Compound, Space group, System, Theory, Remark, Result
gaseous Cu(nacnac)(NH3), -, "name: ammine(N,N'-dimethyl-2,4-pentanediiminato)copper", r²SCAN-D4//ωB97X-D3(BJ), not checked against measurements, vertical ionization energy 5.89 eV; IE_ad 5.84 eV
third transition state in the aqueous cleavage of the Ge-Ge bond of Ge(GeH3)F2-GeH3 (a cluster model of germanium) by F⁻, -, "3 further explicit waters, etchant at 1 mol/L, associative path; at this point: Ge-Ge breaks", ωB97M-V/SMD//B3LYP-D4, -, Ge–Ge(leaving group) Wiberg bond index 0.17; q_IAO(central Ge) 1.40 e; IAO atomic charge on the departing Ge atom -0.36 e
first intermediate in the aqueous cleavage of the Si-N bond of SiF3-N(SiH3)2 (a cluster model of silicon nitride) by HO2⁻ (keeping its O-O bond), -, "3 further explicit waters, etchant at 1 mol/L, associative path; at this point: adduct", B3LYP-D4/C-PCM, -, Si-N bond distance (bond to the leaving group) 1.746 Å; new Si–O bond length 1.721 Å; entering group–reaction centre–leaving group bond angle 123 °
subsurface B migration toward the (111) surface of Cu, -, "2.0 B atoms/nm², from the lowest-energy site at a depth of 2.15–4.3 Å to the lowest-energy site within 2.15 Å below the surface", BEEF-vdW + harmonic transition-state theory on rescaled rev-vdW-DF2 geometries and vibrations, not checked against measurements, decimal logarithm of the rate constant k in reciprocal seconds at 200 °C 3.7; decimal logarithm of the rate constant k in reciprocal seconds at 300 °C 5.4; decimal logarithm of the rate constant k in reciprocal seconds at 400 °C 6.5
"Gd,F-codoped polar orthorhombic ZrO2 (Pca2₁) with Gd on 12.5% of cation sites and F on 6.25% of anion sites", -, "fully relaxed (zero stress), one Zr28Gd4O60F4 SQS realization, single ferroelectric domain, Voigt axes 1 ∥ long lattice vector and 3 ∥ P counted from fluorite", r2SCAN meta-GGA, not checked against measurements, second-order elastic constant C11 331 GPa; second-order elastic constant C22 361 GPa; second-order elastic constant C33 357 GPa; second-order elastic constant C23 126 GPa; second-order elastic constant C13 104 GPa; second-order elastic constant C12 130 GPa
polar orthorhombic (Pca21) Hf0.5Zr0.5O2, -, "(011) film, +3% biaxial strain, Hf16Zr16O64 SQS cell, single domain, axis 1 = long axis, axis 3 ∥ P (fluorite reference)", r²SCAN+rVV10, -, frozen-ion piezoelectric stress coefficient e33 0.60 C m⁻²; ion-relaxation contribution to e33 -2.74 C m⁻²; frozen-ion elastic constant C33 409 GPa
"amorphous multicomponent oxide with In, Ga and Zn cations in a mole ratio of 2:1:1", -, "O atom (bonded to 2 In and 1 Ga; 2.86 Å from the defect) at an O vacancy (charge 0; the missing O was bonded to 2 In, 1 Ga and 1 Zn; nearest metals Ga at 1.7 Å, In at 2.0 Å, In at 2.2 Å, Zn at 2.2 Å and Zn at 3.1 Å)", r2SCAN meta-GGA, such values missed their lab check; a learned potential made the glass; it may ionize in a larger cell, ¹⁷O quadrupole coupling C_Q (eQV_zz/h) 3.30 MHz; ηQ 0.35
acid dissociation [Mn(H2O)6]²⁺ ⇌ [Mn(OH)(H2O)5]⁺ + H⁺ in water, -, -, LC-ωPBE-D3(BJ)/SMD//B3LYP-D4 with no outer waters and a literature proton hydration energy, the same calculation in ωB97M-V/SMD missed its lab check; the method's mean absolute error on like measurements is 4.1 log units, negative base-10 logarithm of the acid dissociation constant at 25 °C 11.1
nitrided SiO2 on Si(110), -, "Si dangling bond (backed by three Si, a centre of the Pb family) near the interface, 1.0 Å into the Si from interface 2", TASK, one site in one model; one charge is only metastable; the same calculation in HSE06 failed its lab check, thermodynamic transition level ε(+1/0) relative to the Si valence band maximum -0.23 eV
α-cristobalite SiO2(101) surface with a single-silanol density of 4.9 nm⁻², -, "reaction O-HfCl3* + MeOH → O-HfCl2(OMe)* + HCl (co-reactant's ligand exchange; following O-H* + HfCl4 → O-HfCl3* + HCl; the grafted Hf is bonded to one O and one OH of the surface), surface cell area 1.63 nm²", transition-state theory on HSE06-D3(BJ)//r²SCAN+rVV10, r2SCAN+rVV10 missed its lab check on barriers; the products lie above the transition state, log10 of the rate constant in s⁻¹ from the adsorbed state at 400 °C 5.5
gaseous AlMe2(NEt2), -, name: (diethylamido)dimethylaluminium, B2GP-PLYP-D3(BJ)//ωB97X-D3(BJ), not checked against measurements, IE_ad 7.47 eV
the reaction N2* → 2 N* on Si-terminated tetragonal MoSi2(112) precovered with 9.7 N per nm², -, 1.24 nm² cell, harmonic transition-state theory on r²SCAN+rVV10//rev-vdW-DF2, the same calculation in rev-vdW-DF2 missed its lab check on clean surfaces' barriers; the surface itself rearranges; the layer has a lower arrangement that the search missed; may include a further rebuilding of the surface, base-10 logarithm of the forward reaction rate constant in s⁻¹ at 200 °C 2.7; base-10 logarithm of the forward reaction rate constant in s⁻¹ at 300 °C 3.8; base-10 logarithm of the forward reaction rate constant in s⁻¹ at 400 °C 4.5
gas-phase dissociative ionization e⁻ + GeMe3(dmae) → GeMe2(dmae)⁺ + CH3 + 2 e⁻, -, dmae: 2-dimethylaminoethoxo, B2GP-PLYP-D3(BJ)//ωB97X-D3(BJ), not checked against measurements, thermodynamic threshold energy at 0 K 7.64 eV
SiCl4 on GaN(0001) terminated by a 3:1 mix of NH2 and NH3 on the top Ga atoms, -, "intact molecule, surface coverage 0.95 nm^-2", HSE06-D3//r²SCAN+rVV10, "not checked against measurements; the slab has an unscreened polarization field; at best metastable, as a reacted form is lower in r2SCAN+rVV10", "energy of adsorption, negative when adsorption is favorable -0.47 eV"
tetragonal (P42/nmc) ZrO2 with Gd on 6.25% of the cation sites and compensating vacancies on 1.56% of the O sites, -, "clamped to the polar phase's (111) plane at 0% biaxial strain, in its own lowest orientation, one quasi-random Zr30Gd2O63 cell", HSE06 on r²SCAN+rVV10 geometries, not checked against measurements; 4f levels left out, "highest occupied state relative to that of the polar Pca2_1 film (anion alignment) -0.15 eV; lowest unoccupied level relative to that of the polar Pca21 film, aligned at the anions 0.46 eV"
bond-breaking step NH3* → NH2* + hydrogen adatom on rhodium (111) with a preadsorbed CH2CHCH2 density of 2.0 nm⁻², -, 1.01 nm² surface supercell, r²SCAN+rVV10//rev-vdW-DF2, the same calculation in rev-vdW-DF2 missed its lab check on clean surfaces' barriers; the slab's lower magnetic state isn't used, "reaction barrier measured from the adsorbed reactant 1.33 eV; reverse activation energy relative to the separately adsorbed products 1.43 eV; ETS relative to the gas-phase reactant 0.31 eV; TS energy shift, covered minus clean surface, gas-referenced 0.19 eV"
gas-phase dissociative ionization e⁻ + WOCl4(SMe2) → WOCl4 + Me2S⁺ + 2 e⁻, -, -, B2GP-PLYP-D3(BJ)//ωB97X-D3(BJ), not checked against measurements, thermodynamic threshold energy at 0 K 9.40 eV
gaseous CF3OO, -, name: trifluoromethylperoxyl radical, B2GP-PLYP-D3(BJ)//ωB97X-D3(BJ), not checked against measurements, vertical ionization energy 12.08 eV; adiabatic ionization energy (cation is a weakly bound complex of fragments) 10.31 eV; vertical first electron affinity 1.61 eV; anion VDE 3.12 eV
"(100) surface of Si0.5Ge0.5 with each dimer capped by OH at silicon and H at germanium, the groups alternating sides along the row", -, "C atom (in C3H9Si; bonded to 3 H and Si; one of 3 alike) of the adsorbed product of the step O-H* + SiMe3(NMe2) → O-SiMe3* + HNMe2, adsorbed at an areal density of 0.82/nm²", r²SCAN ΔSCF on r²SCAN+rVV10 geometries, not checked against measurements; one random arrangement of the alloy; the product may have lower forms, XPS chemical shift of C 1s with respect to C bonded to 3 H and one Si in gaseous (dimethylamino)trimethylsilane -1.00 eV; ΔBE_initial(C 1s) vs. C bonded to 3 H and Si in SiMe3(NMe2)(g) 0.52 eV; C 1s final-state shift relative to C bonded to 3 H and Si in gas-phase DMATMS -1.52 eV
δ-AuSn, P6_3/mmc, "monocrystalline with (10-11) top facet, current flow along [-12-10], zero surface specularity", r²SCAN + a Boltzmann size-effect model, not checked against measurements; its bulk resistivity comes from a calculation that missed its lab check, electrical resistivity at T = 295 K for a square cross-section interconnect line with 5 nm width 33.8 μΩ-cm; electrical resistivity at T = 295 K for a square cross-section interconnect line with 10 nm width 22.0 μΩ-cm; electrical resistivity at T = 295 K for a square cross-section interconnect line with 20 nm width 16.2 μΩ-cm
lutetium osmium boride (LuOsB2), Pnma, "at the r2SCAN equilibrium geometry, lattice constants ordered b < a < c", GGA-PBEsol, -, "resistivity–mean free path product for transport along a, constant-λ approximation 25.7 ×10⁻¹⁶ Ω m²; (ρ₀λ)_b, constant mean free path 31.1 ×10⁻¹⁶ Ω m²; ρλ along the c axis at constant λ 33.4 ×10⁻¹⁶ Ω m²; ρλ (constant λ, from direction-averaged σ) 29.7 ×10⁻¹⁶ Ω m²"
gaseous AlH(nPr), -, name: hydrido(propyl)aluminium, ωB97X-D3(BJ), -, Al(center)–H(ligand) distance 1.609 Å; Al(center)–C(ligand) distance 1.977 Å; C–Al–H angle 116 °
"amorphous Si2N2O with 1.7 NH2, 3.4 OH and 3.4 NH per nm²", -, "tetrakis(dimethylamido)hafnium adsorbed, 1.18 nm² cell, gas at 10 Pa", transition-state theory on ωB97M-V//r²SCAN+rVV10, not checked against measurements; crowded by its periodic images; one patch of a glass that a learned potential made; the adsorbed molecule has a nearly broken bond; the slab has a lower form, "log10 θ_mol,eq (fractional, non-reactive) at 250 °C -5.3"
amorphous In-Zn-O with In:Zn = 2:1, -, "O atom (bonded to 3 In at 2.04 to 2.15 Å), quenched structure 1, no defects", r²SCAN with semicore states, such values missed their lab check; a learned potential made the glass, ¹⁷O quadrupole coupling C_Q (eQV_zz/h) 4.59 MHz
"GaN (wurtzite), Yb content 25% of cation sites", -, "zero pressure, single Ga36Yb12N48 SQS realization, lowest switching path found with all atoms free to move independently, 48 f.u.", GGA-PBEsol, not checked against measurements, "transition-state energy for polarization switching, relative to the initial polar state 79.4 meV per formula unit"
PO adsorbed on Ni-terminated δ-Ni2Si(100) (axes b < a < c), -, -, RPBE//rev-vdW-DF2, the same calculation in rev-vdW-DF2 missed its lab check, "formation energy taking H2O(g), PH3(g) and H2(g) as reference states -0.29 eV"
Al-for-Hf substitution at the (100)-plane 180° ferroelectric domain wall in o-phase (Pca2_1) HfO2, -, "DW type: tetragonal pattern conserved with no polar-layer offset, charge: -1, defect position in nonpolar parent cell: (0.5, 0, 0.5), DW area per defect: 51 Å², DW motion: O stays in its cation tetrahedron", LDA on r²SCAN+rVV10 geometries, not checked against measurements; depends on the cell's width, "ΔE‡ for motion of the undefected domain wall, same area of wall 0.316 eV"
missing oxygen atom in amorphous In-Ga oxide with an In-to-Ga atomic ratio of 1:5, -, "sample average, EF set to the CBM, μ = ½E(O2)", HSE06 hybrid DFT, a learned potential made the glass; not checked against measurements, formation energy of the most favorable site in the +2 charge state 2.84 eV; formation energy of the most favorable site in the 0 charge state 2.70 eV
cubic aluminium arsenide, -, Si interstitial (Si_i), r2SCAN meta-GGA, -, silicon Bader net charge at a total defect charge of +2 0.06 e; silicon Bader net charge at a total defect charge of +1 -0.33 e; silicon Bader net charge at a total defect charge of 0 -0.53 e; silicon Bader net charge at a total defect charge of -1 -1.13 e
gas-phase dissociative electron attachment e⁻ + GeMe3(OMe) → GeMe3 + OCH3⁻, -, -, PBE0-D3(BJ)//ωB97X-D3(BJ), not checked against measurements, thermodynamic threshold energy at 0 K 2.42 eV
4H-carborundum, -, "P-H pair (P_Si–H_i), at a hexagonal (h) Si lattice site, total spin moment 1 μB in the +1 charge state and 0 μB in the 0 charge state, a metastable rather than ground state in the +1 charge state", HSE06 hybrid DFT, one charge is never the lowest (negative U); such values missed their lab check, "lattice relaxation energy in charge state +1, starting from the relaxed structure of charge state 0 0.76 eV; electron–phonon coupling strength (Huang–Rhys factor) in charge state +1, from the geometry of charge state 0 12; energy of the effective phonon mode at charge +1, 1D configuration coordinate for the +1/0 transition 59 meV; lattice relaxation energy in charge state 0, starting from the relaxed structure of charge state +1 0.81 eV; electron–phonon coupling strength (Huang–Rhys factor) in charge state 0, from the geometry of charge state +1 11; energy of the effective phonon mode at charge 0, 1D configuration coordinate for the +1/0 transition 72 meV"
hydrogenated amorphous SiCN with 39 atomic percent hydrogen (simulated as Si36N22C28H54), -, "reaction Si-C + HBr → Si-Br + H-C of one molecule with one Si-C bond, at one 1.89 Å bond picked for a low transition state, with the attacked Si bonded to 1 H, 2 N and 1 C, and the leaving C to 1 H and 3 Si at angles of 99°, 112° and 124° to the bond", r²SCAN+rVV10, this method missed its lab check on reaction energies; the glass is a bond-switching model, "ΔE_rxn (vs. free molecule + empty glass, negative = favourable) -0.78 eV"